Computed values

When Cs4AuH3 in Pmm2 is calculated with PBEsol+D3, the calculated bandgap is 1.6 eV.
We ran r2SCAN on ordered Ta₀.₅Nb₀.₅Sn₂ in I422, #97 (+1.5% (110) biaxial strain) and found that its calculated bandgap is 0.0 eV.
When CoNiSi₃V in R3m, #160 (+2.25% [1-100] uniaxial strain, lateral dimensions fixed) is calculated with PBEsol, the total energy per atom referenced to zero strain is 6.545 meV per atom and the uniaxial stress (tension positive) is 7.107 GPa.
When CdPbSSe in R3m, #160 is calculated with PBEsol, the lowest ω_opt(Γ) (< 0 if imaginary) is 64.73 cm-1.
We ran PBEsol on ZrSnSi2O8 in I-4 (+3% biaxial strain in the (001) plane) and found that its electron effective mass is 0.45 m0.
When CoNi₃Pd₄ in R3m, #160 (in the CoNi₃Cu₄ lattice) is calculated with r2SCAN, the electronic DOS in a window of about ±0.2 eV centered on the Fermi energy is 0.881 states/eV per atom, the DOS spin polarization near EF is -65.31 % and the maximum local spin moment is 1.988 μB.
We ran PBEsol on CoIrSi₂Ta₂ in P-4m2, #115 and found that its E_f is -0.7 eV atom⁻¹.
When ordered NbReS₀.₅Te₃.₅ in P3m1, #156 is calculated with HSE06 (remark: doubtful), the DOS spin polarization near EF is 13.48 %.
When Pb₂Te₃ in C2/c, #15 is calculated with BLYP (remark: doubtful: it includes the strain energy of another functional's geometry), the E_f is -0.2 eV atom⁻¹.
When IrMgSn₂ in Cmcm, #63 (uniaxially strained by -3% along [001]) is calculated with LDA, the electronic DOS in a window of about ±0.2 eV centered on the Fermi energy is 0.305 states/eV per atom.
We ran r2SCAN on Ba₂O₆YZr in C2/m, #12 and found that its power reflection coefficient at 589 nm is 5.780 %, its refractive index n (λ = 589 nm) is 1.630, its imaginary refractive index (589 nm) is 0.056, its refractive index n (λ = 193 nm) is 2.665 and its imaginary refractive index (193 nm) is 0.871.
We ran PBEsol on Ag₄Au in I4/mmm, #139 and found that its volume is 17 A^3/atom.